Simulation summary

crystal, symmetry, case, functional, frequency at which the normalised accumulated lattice thermal conductivity reaches 50% [1/cm], frequency at which the normalised accumulated lattice thermal conductivity reaches 90% [1/cm]
orthorhombic CoFeS₂, "Aem2, no. 39", temperature: 600 K, r2SCAN+rVV10, 52, 113
In5P3S3, Pmm2, at 300 K, r2SCAN+rVV10, 41, 94